[RPBE//rev-vdW-DF2] HCOOH* dissociation to COOH* + H* on CO/Mo(321) with 9.0 CO species/nm², lateral cell area: 1.11 nm² (remark: the layer has a lower arrangement that the search missed; the layer rearranges into a higher form than its reference, and a lower one may exist; the search may have missed a lower arrangement of the layer; any barrier to entering the layer is left out): energy of the transition state relative to the gas-phase reactant = 0.34 eV
[RPBE//rev-vdW-DF2] the reaction Ni(dmap)2* → Ni(dmap)* + dmap* on Al-terminated NiAl(100), dmap: 1-dimethylamino-2-propoxide: energy of the transition state relative to the gas-phase reactant = -3.47 eV
[RPBE//rev-vdW-DF2] the reaction Ti(N(CH3)2)3(Cp)* → Ti(N(CH3)2)3* + (Cp)* on Si-terminated C54-TiSi2(111) precovered with 8.8 Cl per nm², 1.82 nm² cell (remark: the surface itself rearranges; counts from the reactant's rearranged layer; may include a further rebuilding of the surface; a lower path may have been missed): energy of the transition state relative to the gas-phase reactant = 2.33 eV
[optB88-vdW//rev-vdW-DF2] reaction CH3OH* → CH3* + OH* on Ir(211) precovered with 1.6 hfac per nm², 1.82 nm² cell, hfac: hexafluoroacetylacetonate (remark: the same calculation in rev-vdW-DF2 missed its lab check on clean surfaces' barriers; any barrier to entering the layer is left out): energy of the transition state relative to the gas-phase reactant = 0.11 eV
[optB88-vdW//rev-vdW-DF2] Al(CH3)2Cl* ⟶ Al(CH3)2* + Cl* on a 8.6 nm⁻² Cl-precovered, Al-terminated Al3Ta(110) surface, lateral cell area: 1.4 nm² (remark: the same calculation in rev-vdW-DF2 missed its lab check on clean surfaces' barriers; the layer has a lower arrangement that the search missed; the surface itself rearranges; the layer rearranges into a higher form than its reference, and a lower one may exist; may include a further rebuilding of the surface): energy of the transition state relative to the gas-phase reactant = 1.55 eV
[RPBE//rev-vdW-DF2] POF3(ads) → PF3(ads) + O(ads) on the Rh(100) surface: energy of the transition state relative to the gas-phase reactant = 0.34 eV
[RPBE//rev-vdW-DF2] reaction Si2Cl6* → 2 SiCl3* on Ni/Si-terminated NiSi(111) precovered with 7.8 Ni per nm², lateral cell area: 1.16 nm² (remark: the path may rise further; only an estimate, as no saddle converged): energy of the transition state relative to the gas-phase reactant = 0.56 eV
[r2SCAN+rVV10//rev-vdW-DF2] reaction RuCp2* → Ru(cyclo[CCHCHCHCH])(Cp)* + H* on Ru(10-15) precovered with 8.9 CO per nm², lateral cell area: 1.69 nm² (remark: the same calculation in rev-vdW-DF2 missed its lab check on clean surfaces' barriers; any barrier to entering the layer is left out): energy of the transition state relative to the gas-phase reactant = -1.28 eV
[optB88-vdW//rev-vdW-DF2] AlH2(Cp)* → AlH2* + (Cp)* on Al/Ru-terminated RuAl(110) (remark: the same calculation in rev-vdW-DF2 missed its lab check; only an estimate, as no saddle converged; further bonds break past the saddle): energy of the transition state relative to the gas-phase reactant = -3.23 eV
[optB88-vdW//rev-vdW-DF2] the reaction Al(CH3)2Cl* → Al(CH3)Cl* + CH3* on Al/Co-terminated CoAl(110) precovered with 3.3 PF3 per nm², 0.91 nm² cell (remark: the same calculation in rev-vdW-DF2 missed its lab check on clean surfaces' barriers): energy of the transition state relative to the gas-phase reactant = -1.09 eV, energy of the transition state less that on the clean surface, both relative to the gas = 0.19 eV
[optB88-vdW//rev-vdW-DF2] reaction H2* → 2 H* on Si-terminated PtSi(011) (axes b < a < c) precovered with 12.7 Pt per nm², lateral cell area: 1.58 nm² (remark: the same calculation in rev-vdW-DF2 missed its lab check on clean surfaces' barriers; the layer has a lower arrangement that the search missed; the surface itself rearranges; counts from the reactant's rearranged layer; the layer is metastable): energy of the transition state relative to the gas-phase reactant = 0.01 eV
[rev-vdW-DF2] the reaction SiI2* → SiI* + I* on Co/Si-terminated CoSi2(110) (remark: this method missed its lab check): energy of the transition state relative to the gas-phase reactant = -2.40 eV
[rev-vdW-DF2] the reaction AlH(CH3)2* → AlH(CH3)* + CH3* on Al-terminated θ-CuAl2(001) precovered with 3.8 (Cp) per nm², 1.83 nm² cell (remark: this method missed its lab check on clean surfaces' barriers; the barrier may be far too high, as the path may not begin at the reactant's lowest pose; the saddle has no imaginary mode on a rigid slab; the surface itself rearranges; the layer rearranges into a higher form than its reference, and a lower one may exist; the search may have missed a lower arrangement of the layer): energy of the transition state relative to the gas-phase reactant = 0.49 eV
[rev-vdW-DF2] Si2H6* → SiH3SiH2* + H* on Cl-precovered, Si-terminated tetragonal MoSi2(112) (8.1 Cl/nm²), lateral cell area: 1.24 nm² (remark: this method missed its lab check on clean surfaces' barriers; the layer has a lower arrangement that the search missed; the saddle has no imaginary mode on a rigid slab; the surface itself rearranges; the layer rearranges into a higher form than its reference, and a lower one may exist; may include a further rebuilding of the surface): energy of the transition state relative to the gas-phase reactant = 0.38 eV, energy of the transition state less that on the clean surface, both relative to the gas = 0.36 eV
[RPBE//rev-vdW-DF2] reaction SiHCl3* → SiCl3* + H* on Si-terminated IrSi(011) (axes b < a < c) precovered with 2.5 CH2CHCH2 per nm², lateral cell area: 1.57 nm² (remark: the saddle has no imaginary mode on a rigid slab): energy of the transition state relative to the gas-phase reactant = 1.61 eV, energy of the transition state less that on the clean surface, both relative to the gas = 1.21 eV
[r2SCAN+rVV10//rev-vdW-DF2] reaction Ni(CH2CHCH2)2* → Ni(CH2CHCH2)* + CH2CHCH2* on Ni-terminated δ-Ni2Si(100) (axes b < a < c) precovered with 4.8 I per nm², lateral cell area: 1.05 nm² (remark: the same calculation in rev-vdW-DF2 missed its lab check on clean surfaces' barriers; the layer rearranges into a higher form than its reference, and a lower one may exist): energy of the transition state relative to the gas-phase reactant = -0.96 eV